Calculated properties

Calculations on trigonal FOY (-1.2% biaxial strain in the (0001) plane) with DFT (PBE) yield a mean electron effective mass of 1.33 m_e.
With RPBE, we obtain for rhombohedral ordered HfS$_{1.75}$Se$_{0.25}$ (#160) a mean electron effective mass of 0.28 m_e.
With DFT (PBEsol), we obtain for ZrGeO4 (Cmmm) a mean electron effective mass of 0.37 m_e.
With DFT (PBEsol), we obtain for rhombohedral F$_{2}$LuSe$_{2}$Y (#166) (+1.6% biaxial strain in the (0001) plane) a mean electron effective mass of 0.53 m_e.
With DFT (PBE), we obtain for ZrSnHf2Si2O12 (C2) (-1% uniaxial strain along [010]) a mean electron effective mass of 0.92 m_e.
With DFT-LDA, we obtain for LiCuO (Cmme) a mean electron effective mass of 0.53 m_e.
With LAK, we obtain for MgZn2S2Se (P3m1) a mean electron effective mass of 0.22 m_e.
With GLLB-SC, we obtain for 10H-SiC (P3m1) (+2% uniaxial strain along [1-100]) a mean electron effective mass of 0.48 m_e. In experiments on unstrained SiC (phase not stated), the electron mass is 0.6 m_e (mean value).